Calculated properties

At the GGA-PBEsol level, the (0001) facet of intermetallic Ni<sub>3</sub>AuBi<sub>8</sub> (space group R-3, no. 148) (3.7 Å film) shows a theoretical band gap of 0.00 eV.

At the HSE03 level, the (0 0 1) facet of intermetallic NbV<sub>2</sub>Ga<sub>2</sub> (space group C2/m, no. 12) (9.7 Å film) shows a theoretical band gap of 0.00 eV.

At the r²SCAN level, the (11-20) surface of Rh3Cu (space group R-3m) (4.0 Å film) shows a theoretical band gap of 0.00 eV.

According to SG4, the (11-20) facet of indium aluminum nitride In<sub>2</sub>AlN<sub>3</sub> (space group P-3m1, no. 164) (9.4 Å film) has a theoretical band gap of 0.00 eV.

According to vdW-DF2, intermetallic ScAgSn (space group P-6m2, no. 187) has a theoretical band gap of 0.00 eV.

According to HISS, the (0 1 0) facet of roterbärite (CuPdBiSe<sub>3</sub>) (11.9 Å film) has a theoretical band gap of 1.02 eV.

According to HSE, the strontium platinum antimonide SrPt<sub>4</sub>Sb<sub>6</sub> (space group C2/c, no. 15) (remark: doubtful: the gap is so narrow that the bands may be crossed or inverted) has a theoretical band gap of 0.13 eV.

At the PBEsol+D3 level, a nanosheet of InSiTe<sub>3</sub> (space group P-31m, no. 162) (2 layers) shows a theoretical band gap of 0.60 eV.

According to HISS, a slab cut parallel to the (010) plane of intermetallic YPt<sub>2</sub>In (about 9 Å thick (on the ordered crystal's own axes), with Cd for the outermost In) has a theoretical band gap of 0.00 eV.

At the r²SCAN level, the (1 0 0) facet of lanthanum palladium telluride La<sub>2</sub>Pd<sub>2</sub>Te (space group P4/mbm, no. 127) (3.9 Å film) shows a theoretical band gap of 0.00 eV.

At the r²SCAN level, intermetallic In<sub>2</sub>Ag<sub>12</sub>AlGa (space group I4/mmm, no. 139) shows a theoretical band gap of 0.00 eV.

As measured, bulk PtCu3 (disordered fcc (A1), Fm-3m) has a band gap of 0 eV (metallic, no gap). According to HSE, the (0001) facet of intermetallic PtCu<sub>3</sub> (space group P6<sub>3</sub>/mmc, no. 194) (10.6 Å film) has a theoretical band gap of 0.00 eV.